Computed values

Q: What does r2SCAN+rVV10 with HSE06 band edges give for the cubic CsPbCl3(110)/hexagonal ZnO(11-20) interface?
A: The valence band offset (film relative to the substrate) is 1.42 eV and the conduction band offset (film relative to the substrate) is 0.451 eV.

Q: What does r2SCAN+rVV10 give for Pnma IrGe(001) on F-43m BN(100) (remark: this method failed a lab check: work of separation)?
A: The interface separation energy is 2.86 J/m².

Q: What does r2SCAN+rVV10 with HSE06 band edges give for the tetragonal LiOH(001)/cubic Ge(100) interface?
A: The valence band offset (film relative to the substrate) is -2.11 eV and the conduction band offset (film relative to the substrate) is 3.41 eV.

Q: What does HSE06 + spin-orbit coupling give for the Si–Si1−xGex (x = 0.4375) heterointerface grown on Si(110)?
A: The conduction band offset (second layer relative to the first layer) is 0.0999 eV, the valence band offset (first layer relative to the second layer) is -0.471 eV, the calculated energy gap of the first layer is 1.12 eV and the calculated energy gap of the second layer is 0.752 eV.

Task: estimate the r2SCAN+rVV10 result for tetragonal TaBO4(110) deposited on rhombohedral Al2O3(01-12).
Answer: interface separation energy 0.816 J/m², shortest nearest-neighbour distance across the interface 1.81 Å and interface dipole 1.48 eV

Q: What does r2SCAN+rVV10 give for orthorhombic CaCl2(010) deposited on rhombohedral B6P(10-11), fit 2?
A: The interface separation energy is 0.641 J/m², the shortest nearest-neighbour distance across the interface is 1.89 Å and the interface dipole is -1.02 eV.

Task: estimate the r2SCAN+rVV10 result for P42/mnm V8N(100) on Fm-3m Au(111), fit 4.
Answer: interface separation energy 4.27 J/m², shortest nearest-neighbour distance across the interface 2.63 Å and contact potential difference Φ(film) − Φ(substrate) -0.355 eV

Q: What does r2SCAN+rVV10 give for hexagonal Re(0001) deposited on orthorhombic Sb2Se3(100)?
A: The shortest nearest-neighbour distance across the interface is 2.48 Å and the interface dipole is 0.372 eV.